DFT results

Within r2SCAN meta-GGA, a Zn atom (bonded to 4 O; 3.60 Å from the defect) at an O vacancy holding one H (charge +1; as H on metal; the missing O was bonded to 2 In and 1 Zn; nearest metals Zn at 1.8 Å, In at 2.1 Å, Zn at 2.7 Å, In at 2.7 Å and Zn at 2.9 Å) in amorphous In-Zn mixed oxide with a molar In-to-Zn ratio of 1:3 (remark: not checked against measurements; a learned potential made the glass; includes a lasting rearrangement of the glass; without the cell's charged background, about 0.2 eV higher per unit of positive charge; with the core hole its sign may differ) is found to have an initial-state Zn 1s binding-energy shift (relative to its element's mean in the defect-free film) of -0.07 eV and an initial-state Zn 1s binding-energy shift (relative to the same atom without the defect) of 0.09 eV.
Within r2SCAN meta-GGA, a Zn atom (bonded to 4 O; 3.31 Å from the defect) at interstitial H (charge +1; as a hydroxyl; nearest metals Ga at 2.3 Å, Ga at 2.4 Å, Zn at 2.6 Å, Zn at 2.6 Å and Ga at 2.9 Å) in InGaZnO4 (amorphous) (remark: not checked against measurements; a learned potential made the glass; without the cell's charged background, about 0.2 eV higher per unit of positive charge; with the core hole its sign may differ) is found to have an initial-state Zn 1s binding-energy shift (relative to its element's mean in the defect-free film) of -0.08 eV and an initial-state Zn 1s binding-energy shift (relative to the same atom without the defect) of 0.01 eV.
A Zn atom (bonded to 5 O; to 6 O without the defect; 2.04 Å from the defect) at an O vacancy (charge 0; the missing O was bonded to 1 Ga and 3 Zn; nearest metals Zn at 1.4 Å, Ga at 1.6 Å, Zn at 2.0 Å, Zn at 2.0 Å and Ga at 3.1 Å) in amorphous phase of In-Ga-Zn-O with 1:3:2 cation stoichiometry was studied in r2SCAN meta-GGA (remark: not checked against measurements; a learned potential made the glass; with the core hole its sign may differ), where its initial-state Zn 1s binding-energy shift (relative to its element's mean in the defect-free film) equals 0.18 eV and its initial-state Zn 1s binding-energy shift (relative to the same atom without the defect) equals 0.65 eV.
A Zn atom (bonded to 4 O; 3.84 Å from the defect) at an O vacancy holding one H (charge +1; as H on metal; the missing O was bonded to 1 In and 2 Zn; nearest metals Zn at 1.9 Å, In at 2.0 Å, Zn at 2.0 Å, In at 3.2 Å and Zn at 3.3 Å) in amorphous In-Zn mixed oxide with a molar In-to-Zn ratio of 1:2 was studied in r2SCAN meta-GGA (remark: not checked against measurements; a learned potential made the glass; without the cell's charged background, about 0.2 eV higher per unit of positive charge; with the core hole its sign may differ), where its initial-state Zn 1s binding-energy shift (relative to its element's mean in the defect-free film) equals 0.26 eV and its initial-state Zn 1s binding-energy shift (relative to the same atom without the defect) equals 0.05 eV.
A Zn atom (bonded to 4 O; 2.96 Å from the defect) at interstitial H (charge +1; as a hydroxyl; nearest metals Zn at 2.5 Å, In at 2.5 Å, Ga at 2.6 Å, Zn at 2.7 Å and Zn at 3.0 Å) in amorphous phase of In-Ga-Zn-O with 5:1:6 cation stoichiometry was studied in r2SCAN meta-GGA (remark: not checked against measurements; a learned potential made the glass; includes a lasting rearrangement of the glass; without the cell's charged background, about 0.2 eV higher per unit of positive charge; with the core hole its sign may differ), where its initial-state Zn 1s binding-energy shift (relative to its element's mean in the defect-free film) equals -0.22 eV and its initial-state Zn 1s binding-energy shift (relative to the same atom without the defect) equals -0.16 eV.
A Zn atom (bonded to 4 O and 1 H; to 4 O without the defect; 1.82 Å from the defect) at interstitial H (charge -1; as H on metal; nearest metals In at 1.8 Å, Zn at 1.8 Å, Ga at 2.8 Å, In at 2.9 Å and Zn at 3.0 Å) in amorphous phase of In-Ga-Zn-O with 4:2:3 cation stoichiometry was studied in r2SCAN meta-GGA (remark: not checked against measurements; a learned potential made the glass; usually not the lowest form at this charge; without the cell's charged background, about 0.2 eV higher per unit of positive charge; with the core hole its sign may differ), where its initial-state Zn 1s binding-energy shift (relative to its element's mean in the defect-free film) equals 0.30 eV and its initial-state Zn 1s binding-energy shift (relative to the same atom without the defect) equals 0.16 eV.
Within r2SCAN meta-GGA, a Zn atom (bonded to 3 O and 1 H; to 4 O without the defect; 1.72 Å from the defect) at an O vacancy holding one H (charge +1; as H on metal; the missing O was bonded to 1 In, 1 Ga and 1 Zn; nearest metals Ga at 1.6 Å, Zn at 2.0 Å, In at 2.4 Å, Zn at 3.5 Å and Zn at 3.7 Å) in amorphous In-Ga-Zn oxide (In:Ga:Zn = 2:1:2) (remark: not checked against measurements; a learned potential made the glass; without the cell's charged background, about 0.2 eV higher per unit of positive charge; with the core hole its sign may differ) is found to have an initial-state Zn 1s binding-energy shift (relative to its element's mean in the defect-free film) of 0.94 eV and an initial-state Zn 1s binding-energy shift (relative to the same atom without the defect) of 0.98 eV.
A Zn atom (bonded to 4 O and 1 H; to 5 O without the defect; 2.05 Å from the defect) at an O vacancy holding one H (charge +1; as H on metal; the missing O was bonded to 2 Ga and 2 Zn; nearest metals Ga at 1.8 Å, Ga at 2.3 Å, Zn at 2.3 Å, Zn at 2.5 Å and Zn at 3.2 Å) in amorphous phase of In-Ga-Zn-O with 1:3:6 cation stoichiometry was studied in r2SCAN meta-GGA (remark: not checked against measurements; a learned potential made the glass; without the cell's charged background, about 0.2 eV higher per unit of positive charge; with the core hole its sign may differ), where its initial-state Zn 1s binding-energy shift (relative to its element's mean in the defect-free film) equals 0.70 eV and its initial-state Zn 1s binding-energy shift (relative to the same atom without the defect) equals 0.44 eV.
A Zn atom (bonded to 5 O; 3.75 Å from the defect) at interstitial H (charge -1; as a hydroxyl; nearest metals In at 2.4 Å, In at 2.5 Å, Ga at 2.6 Å, Zn at 2.7 Å and Zn at 2.8 Å) in amorphous phase of In-Ga-Zn-O with 3:1:2 cation stoichiometry was studied in r2SCAN meta-GGA (remark: not checked against measurements; a learned potential made the glass; metals trap two of the electrons, and in HSE06 such forms are almost never as stable as charge +1; without the cell's charged background, about 0.2 eV higher per unit of positive charge; with the core hole its sign may differ), where its initial-state Zn 1s binding-energy shift (relative to its element's mean in the defect-free film) equals -0.20 eV and its initial-state Zn 1s binding-energy shift (relative to the same atom without the defect) equals -0.07 eV.
Within r2SCAN meta-GGA, a Zn atom (bonded to 4 O; 3.68 Å from the defect) at an O vacancy (charge 0; the missing O was bonded to 2 In and 2 Zn; nearest metals Zn at 1.6 Å, In at 1.7 Å, In at 2.4 Å, Zn at 2.4 Å and Zn at 3.7 Å) in amorphous phase of In-Ga-Zn-O with 2:1:3 cation stoichiometry (remark: not checked against measurements; a learned potential made the glass; with the core hole its sign may differ) is found to have an initial-state Zn 1s binding-energy shift (relative to its element's mean in the defect-free film) of 0.29 eV and an initial-state Zn 1s binding-energy shift (relative to the same atom without the defect) of 0.23 eV.
A Zn atom (neighbours O at 1.90, 1.92, 1.96 and 2.09 Å; nearest metal Ga at 2.99 Å) in amorphous phase of In-Ga-Zn-O with 2:3:1 cation stoichiometry (sample 1, generated by quenching, no defect introduced) was studied in r2SCAN meta-GGA (remark: not checked against measurements; a learned potential made the glass), where its initial-state Zn 1s binding-energy shift (relative to its element's mean in the defect-free film) equals 0.17 eV.
Within r2SCAN meta-GGA, a Zn atom (bonded to 3 O and 1 H; to 4 O without the defect; 1.98 Å from the defect) at an O vacancy holding two H (charge +2; as one H on metal and a hydroxyl; the missing O was bonded to 1 In and 3 Zn; nearest metals Zn at 1.9 Å, Zn at 2.2 Å, In at 2.3 Å, Zn at 2.8 Å and Zn at 3.1 Å) in amorphous In-Zn oxide (In:Zn = 1:5) (remark: not checked against measurements; a learned potential made the glass; without the cell's charged background, about 0.2 eV higher per unit of positive charge; with the core hole its sign may differ) is found to have an initial-state Zn 1s binding-energy shift (relative to its element's mean in the defect-free film) of 0.48 eV and an initial-state Zn 1s binding-energy shift (relative to the same atom without the defect) of 0.75 eV.